Computed values

Crystal & Symmetry & System & Method & Remark & Result \\
\hline
Si$_3$N$_4$/Al$_{0.25}$Ga$_{0.75}$N (polar faces) & - & N atom (bonded to 3 Si at 1.64 to 1.70 Å; 4.6 Å from the defect's centre; 3.7 Å into the amorphous Si3N4 from the interface at the N face (000-1) of Al0.25Ga0.75N) at an N vacancy (charge +1; 0.8 Å into the Al0.25Ga0.75N from the interface at the N face (000-1) of Al0.25Ga0.75N) in a stack & r²SCAN ΔSCF on HSE06 geometries & atoms' shifts narrowly missed their lab check; one small model of the interface & E$_B$(N 1s, with defect) − E$_B$(N 1s, same atom without defect) 0.20 eV \\
alpha-quartz SiO2 & P3221 & Zr on Si's site next to a vacancy of Si, in its lowest form at each charge & HSE06 & not checked against measurements & lowest principal elastic dipole moment at charge 0 (positive sign: defect expands the lattice) -5.9 eV; second-largest principal component of the elastic dipole tensor for charge state 0 (positive if the defect expands the lattice) 2.2 eV; maximum eigenvalue of the elastic dipole tensor P$_{ij}$ for q = 0 (positive = expansive) 4.7 eV \\
Hf diffusion in bulk Ir & - & - & PBEsol & the same calculation in r2SCAN missed its lab check & Q (formation + migration) 4.53 eV \\
amorphous oxide of In and Ga in the atomic ratio 2:1 & - & Ga atom (bonded to 4 O; to 5 O without the defect; 3.93 Å from the defect) at an O vacancy holding two H (charge +2; as one H on metal and a hydroxyl; the missing O was bonded to 2 In and 2 Ga; nearest metals Ga at 1.8 Å, Ga at 1.9 Å, In at 2.7 Å, In at 3.2 Å and Ga at 3.5 Å) & HSE06 on r²SCAN geometries & such values missed their lab check; a learned potential made the glass; includes a lasting rearrangement of the glass & C_Q(⁷¹Ga) 24.2 MHz \\